Simulation summary

Task: estimate the optB88-vdW//rev-vdW-DF2 result for the reaction CO* → C* + O* on Al/Cu-terminated θ-CuAl2(101) (remark: the same calculation in rev-vdW-DF2 missed its lab check).
Answer: activation barrier relative to the adsorbed reactant 0.45 eV and saddle-point energy with respect to the gaseous reactant -0.22 eV

Task: estimate the PBEsol result for the band of the O-H stretch of OH bonded to Hf (the highest in wavenumber of 3 such; one mode per cell) at the reacting site after the step O-Hf(NEtMe)(OH)2* + H2O → O-Hf(OH)3* + HNEtMe (earlier: Hf(NEtMe)4 binds at O-H and loses NEtMe as HNEtMe, then H2O replaces the grafted group's NEtMe with OH, releasing HNEtMe (twice)) on SiO2(101) (α-cristobalite, 4.9 single silanols/nm²) (1.6 nm² cell) (remark: not checked against measurements; the product may have lower forms).
Answer: IR intensity per cell with the field normal to the surface 120 km/mol